Q: What does rev-vdW-DF2//r2SCAN+rVV10 give for an inhibitor layer of ethanol (bound by EtOH → C2H5O* + H*, opening a bond of the surface) on amorphous Si3N4 with 4.3 NH2 and 4.3 NH per nm² (1.16 nm² cell) (remark: r2SCAN+rVV10 missed its lab check on layers' densities and losses; one more molecule would fit; one patch of a glass that a learned potential made; sensitive to the site; the slab has a lower form; this layer may not form)?
A: The reaction energy per added molecule from 0.9 to 1.7 per nm² is -1.32 eV and the reaction energy per added molecule from 1.7 to 2.6 per nm² is -0.81 eV.

Q: What does r2SCAN+rVV10 give for SiHMe3 adsorbed on Mo(110), with half a layer of O in threefold hollows (2×1) (adsorbed as the whole molecule, 0.89 per square nanometre) (remark: at best metastable, as a reacted form is lower in r2SCAN+rVV10)?
A: The distortion energy of the surface on adsorption is 0.07 eV, the distortion energy of the adsorbate, E_dist,ads is 0.13 eV, the ΔE_int of the deformed adsorbate and slab is -1.14 eV and the non-local van der Waals contribution to the adsorption energy is -0.45 eV.

Q: What does ωB97M-V//ωB97X-D3(BJ) give for gaseous SnF3I (name: trifluoroiodotin)?
A: The ΔE for cation relaxation from the neutral equilibrium structure is -0.50 eV and the E(anion, optimized) − E(anion, neutral geometry) is -1.17 eV.

Q: What does optB88-vdW//rev-vdW-DF2 give for Al(CH₃)Cl(ads) on W(110) (remark: the same calculation in rev-vdW-DF2 missed its lab check; a bond is so stretched that an adsorbate may be little more than its pieces; some starts fell apart, so it may be short-lived)?
A: The energy of formation from Al(s), CH₄(g), HCl(g) and H₂(g) is -2.51 eV.

Q: What does optB88-vdW//rev-vdW-DF2 give for the reaction NO* → N* + O* on Ni-terminated δ-Ni2Si(100) (axes b < a < c) (remark: not checked against measurements)?
A: The ΔE_rxn (species adsorbed separately) is -1.48 eV.

Task: estimate the ωB97X-D3(BJ) result for gaseous Ta(SiH3)(CH3)3Cl.
Answer: dipole moment 2.05 D

Task: estimate the HSE06 (partly with r2SCAN force constants) + T-matrix and Boltzmann transport result for a substitutional Au dopant (Au_C) in diamond (carbon) (charge state 0, 3 unpaired spins) (remark: the same calculation in r2SCAN missed its lab check; leaves out scattering by the defect's spin or reorientation; from a small supercell, whose images affect the defect strongly).
Answer: number density of defects degrading the 300 K lattice thermal conductivity by 10% 1.3e+18 cm⁻³ and number density of defects degrading the 300 K lattice thermal conductivity by 50% 1.7e+19 cm⁻³

Q: What does DFT-PBEsol give for Cl replacing Si at the (101) twin boundary in C54-phase TiSi₂ (one solute atom per 0.80 nm², Miller indices for the setting with short a, intermediate b and long c) (remark: not checked against measurements)?
A: The ΔW_sep per solute atom (Rice-Wang), solute at the most stable site of either fracture surface, negative for embrittlement is -3.26 eV.

Q: What does transition-state theory on r2SCAN+rVV10 give for the reaction Hf(MeCp)2Me(OMe) → Hf(MeCp)2(OMe)* + Me* (Hf(MeCp)2Me(OMe) = methoxo(methyl)bis(methylcyclopentadienyl)hafnium) at a full inhibitor layer of acetic acid (bound by AcOH → C2H3O2* + ½ H2; 6.7 per nm²), less one molecule per cell, on clean Cu(111) (cell footprint 1.48 nm², gas pressure set to 10 Pa) (remark: not checked against measurements; a product has no bond to the surface, and might desorb; an unconfirmed saddle; the inhibitors move aside, over an unknown barrier; the product can fall back, so it assumes a further step that takes 1 s; with estimated vibrations)?
A: The log10 of the net rate per site in s⁻¹ at 150 °C, ignoring competing reactions is -19.4, the log10 of the net rate per site in s⁻¹ at 250 °C, ignoring competing reactions is -18.6 and the log10 of the net rate per site in s⁻¹ at 350 °C, ignoring competing reactions is -18.0.

Q: What does r2SCAN+rVV10 give for the band of the rock of CH3 bonded to N (mixed with the rock of CH3 bonded to C; the higher in wavenumber of 2 such; 2 modes per cell) at the reacting site after the step Si-H* + Hf(NEtMe)4 → Si-Hf(NEtMe)3* + HNEtMe on H-saturated Si(100)-2×1 (two H per dimer, one on each Si) (slab model with a cell area of 1.2 nm²) (remark: not checked against measurements; this method's intensities are noisy on Si and Ge, and weak ones by twofold or more; the product may have lower forms)?
A: The infrared band strength per cell for out-of-plane polarisation is 9.1 km/mol.

Q: What does LAK give for Hf2Ga (I4/mcm) (r2SCAN structure)?
A: The v_F (Fermi-surface average) is 4.34 ×10⁵ m/s.

Task: estimate the r2SCAN on HSE06 geometries result for a W-on-Si substitution (W_Si) in 4H-silicon carbide (4H polytype, charge +1, spin 1/2, on the quasi-cubic site of Si, about Cs symmetry, nucleus: C with 3 Si at 1.89 to 1.91 Å and 1 W at 2.01 Å, 2.01 Å from the atom with the most spin).
Answer: site spin magnetisation (Voronoi-cell integration) 0.028 electrons

Q: What does ωB97M-V//ωB97X-D3(BJ) give for the dissociative (e,2e) reaction of gas-phase MoOBr leading to neutral MoO and the Br⁺ ion (remark: not checked against measurements)?
A: The E_th (thermochemical, 0 K) is 15.74 eV.

Q: What does DFT-HSE06 give for the H-vacancy pair (Hᵢ–V_Mg) in MgO (magnesium oxide) (lowest-energy structure taken separately for each charge) (remark: not checked against measurements)?
A: The V_rel (q = 0) is 2.1 Å^3.

Task: estimate the ωB97M-V//ωB97X-D3(BJ) result for the gas-phase dissociation 2-C4F8⁺ → CF3CFCCF3⁺ (rearranged) + F (parent molecule: (E)-octafluoro-2-butene) (remark: not checked against measurements).
Answer: fragmentation energy at 0 K 2.51 eV

Task: estimate the PBEsol on rescaled r2SCAN geometries result for the V_N–Ar complex in TiN (titanium nitride) (No. 225) (Ar with 6 Ti and 12 N neighbors) (remark: not checked against measurements; the small cell strains the interstitial, raising its energy).
Answer: ZPE-uncorrected E_bind(Ar_i–vacancy) with attraction taken as positive 6.34 eV and zero-point-corrected vacancy binding energy E_bind of interstitial Ar (ZPE from r2SCAN, positive when binding is favorable) 6.34 eV

Q: What does HSE06 ΔSCF on r2SCAN+rVV10 geometries give for a C atom (in C8H13HfO; bonded to H, 2 C and Hf; one of 4 alike) of the adsorbed product of the step O-H* + Hf(MeCp)2Me(OMe) → O-Hf(MeCp)Me(OMe)* + MeCpH on OH-terminated α-cristobalite SiO₂(101) bearing 4.9 single Si–OH groups per square nanometer (0.61 nm⁻² coverage) (remark: its lab check passed, but had no case like this; the product may have lower forms)?
A: The C 1s BE (vs. E_vac of the adsorbate-free surface, one-point calibration to experiment) is 290.16 eV.

Q: What does PBE0-D3(BJ) on r2SCAN+rVV10 geometries give for the reaction Si-N + HBr → Si-Br + H-N of one molecule with one Si-N bond in Si₂N₂O glass (one representative bond, length 1.75 Å, reacting Si center with 2 O and 2 N neighbors, departing N with 3 Si at 131° and 132° relative to the bond) (remark: barely checked against measurements; a learned potential made the glass; probably about 0.2 eV too low, to judge by coupled cluster on molecules)?
A: The transition state energy E_TS (referenced to the free gas and pristine glass) is 2.79 eV and the activation energy relative to the molecule's lowest-energy state next to the bond is 1.55 eV.

Q: What does harmonic transition-state theory on rev-vdW-DF2 give for the reaction acac* + NH3* → Hacac* + NH2* on Rh(111) (Hacac: acetylacetone (enol), acac: acetylacetonate) (remark: this method missed its lab check on barriers)?
A: The log10(k_f/s⁻¹) at 200 °C, per site at unit coverages is 2.9, the log10(k_f/s⁻¹) at 300 °C, per site at unit coverages is 4.5, the log10(k_f/s⁻¹) at 400 °C, per site at unit coverages is 5.6 and the log10 k_b (s⁻¹ per site, unit coverages) at 300 °C is 7.8.

Task: estimate the ωB97M-V/SMD//B3LYP-D4 result for the first transition state in the aqueous cleavage of the Si-N bond of Si(NH2)3-NH2 (a cluster model of silicon nitride) by water (helped by NH4⁺) (3 further explicit waters, etchant at 1 mol/L, associative path; at this point: Si-O forms and H transfer).
Answer: Wiberg index of the scissile Si–N bond to the leaving group 0.51, q_IAO(central Si) 1.75 e, IAO charge on the leaving N -0.78 e and WBI of the forming Si–O bond 0.15

Q: What does r2SCAN+rVV10 give for a free-standing (010) film of 7 cation layers cut from β (C2/m) Ga2O3 (indexed on a 12.2 × 3.0 × 5.8 Å cell, bare) (remark: not checked against measurements; it may have no barrier to the lower form; only metastable)?
A: The average bond distance in metal layer 1 counting from the face with the higher vacuum energy is 1.851 Å, the average bond distance in metal layer 2 counting from the face with the higher vacuum energy is 1.901 Å, the average bond distance in metal layer 3 counting from the face with the higher vacuum energy is 1.928 Å, the average bond distance in metal layer 4 counting from the face with the higher vacuum energy is 1.931 Å, the average bond distance in metal layer 5 counting from the face with the higher vacuum energy is 1.930 Å and the average bond distance in metal layer 6 counting from the face with the higher vacuum energy is 1.936 Å.

Task: estimate the r2SCAN+rVV10 result for an adsorbed palladium cluster of 2 atoms on clean GaN(101̄0) (lowest in energy among the flat-lying isomers).
Answer: smallest Pd-Pd separation within the cluster 2.79 Å, minimum distance to surface N atoms 2.11 Å, net Bader charge of the cluster -0.03 e, net Hirshfeld spin moment of the cluster 0.0 Bohr magnetons and metal–support adhesion energy of the whole cluster, with the free cluster held in its adsorbed shape (positive if bound) 5.06 eV

Q: What does LC-ωPBE-D3(BJ)/SMD//B3LYP-D4 give for the GeH(OH)₂-GeH₃ + HO₂⁻ reaction (aqueous Ge-Ge oxidation, cluster model of Ge) (1 M etchant, +3 explicit H2O, multi-step oxidation) (remark: this method missed its lab check; the change with temperature is unreliable; ωB97M-V's barriers for Ge and SiGe are far above those from measured etch rates)?
A: The log10(k_Eyring/s⁻¹) per bond at 80 °C with 1 mol/L etchant is -5.3.

Q: What does r2SCAN+rVV10 give for a surface Ru atom (bonded to 2 H and 9 Ru, and to Cl of the adsorbate; level with the adsorbate-free surface's top heavy atom) beside reacted ClF3 (split into ClF2 (on Ru) and F (on Ru)) on Ru(0001)-(1×1)-H with H in all fcc hollows (0.99 nm⁻² coverage) (remark: other products may be lower)?
A: The shortest Ru-H bond distance is 1.85 Å, the max. Ru-H bond distance is 1.97 Å, the smallest bond length d(Ru–Ru) is 2.62 Å, the max. Ru-Ru bond distance is 2.79 Å and the interatomic distance of the Ru-Cl bond (substrate to adsorbate) is 2.60 Å.

Task: estimate the r2SCAN+rVV10//rev-vdW-DF2 result for SiH₃N(CH₃)₂ on Si-terminated TaSi₂(101̄2) (remark: the same calculation in rev-vdW-DF2 missed its lab check on binding energies; some starts fell apart, so it may be short-lived).
Answer: ΔG of adsorption at 200 °C and a pressure of 10 Pa, harmonic adsorbate model -0.36 eV, ΔG of adsorption at 300 °C and a pressure of 10 Pa, harmonic adsorbate model -0.06 eV and ΔG of adsorption at 400 °C and a pressure of 10 Pa, harmonic adsorbate model 0.24 eV

Task: estimate the r2SCAN with HSE06 band edges result for an Ir-on-Al substitution (Ir_Al) in AlN (aluminum nitride).
Answer: highest stable charge state 2 e

Q: What does r2SCAN with spin–orbit coupling + Boltzmann transport with a constant mean free path give for RhYSi (No. 62) (at the r2SCAN equilibrium geometry, lattice constants ordered b < a < c) (remark: the same calculation in r2SCAN missed its lab check)?
A: The effective carrier density derived from the magnitude of the averaged Hall coefficient at 295 K is 16.3 ×10²² cm⁻³ and the Hall mobility at 295 K divided by the mean free path in nm is 0.170 cm2/V·s.

Q: What does r2SCAN+rVV10 give for zinc blende Al₀.₈₃Sc₀.₁₇N doped with 2.08% La on the cation sites (cell and ions relaxed to zero stress, single Al₃₉Sc₈LaN₄₈ SQS cell)?
A: The average AIM (Bader) charge of Al is 2.49 e, the average AIM (Bader) charge of Sc is 1.86 e, the average AIM (Bader) charge of La is 1.76 e and the average AIM (Bader) charge of N is -2.37 e.

Task: estimate the HSE06 (partly with r2SCAN force constants) + T-matrix and Boltzmann transport result for an As-on-Zn substitution (As_Zn) in ZnInGaO₄ (indium gallium zinc oxide) (No. 160) (ordered structure, charge state +1, phonon-carrier scattering neglected, directionally averaged) (remark: the same calculation in r2SCAN missed its lab check on dopants that give free carriers; the defect's scattering is probably a little low; the real, disordered material conducts heat much less well).
Answer: number density of defects degrading the 300 K lattice thermal conductivity by 10% 1.2e+19 cm⁻³ and number density of defects degrading the 300 K lattice thermal conductivity by 50% 2.7e+20 cm⁻³

Q: What does PBEsol ΔSCF on r2SCAN+rVV10 geometries give for a Cl atom (bonded to B, and to Al of the surface; Cl-B 2.08 Å, Cl-surface Al 2.25 Å) of intact adsorbed BCl3 on F-terminated amorphous Al₂O₃ (7.2 F nm⁻²) (0.90 nm⁻² coverage) (remark: its lab check passed, but had no case like this; one small patch, and a learned potential made the glass; the surface is metastable, as it has a lower form; partly dissociated, with a bond stretched by over 18%; at best metastable, as a reacted form is lower; a bond of the surface opens)?
A: The Cl 2p3/2 BE (vs. E_vac of the adsorbate-free surface, one-point calibration to experiment) is 206.16 eV.

Q: What does r2SCAN+rVV10//rev-vdW-DF2 give for Mo(NH)Cl* dissociation to MoNCl* and H* on the Mo/N termination of β-Mo₂N(001) (remark: this method puts whole depositions too far uphill)?
A: The ΔE_rxn (species adsorbed separately) is 0.04 eV.

Q: What does HSE06+rVV10 on r2SCAN+rVV10 geometries give for one Cu atom on defect-free freestanding single-layer 1H-MoTe₂ (remark: the same calculation in r2SCAN+rVV10 missed its lab check)?
A: The maximum binding energy over all sites, relative to the free atom (positive = bound) is 1.68 eV and the E_TS − E_free atom for penetration through the sheet is -0.98 eV.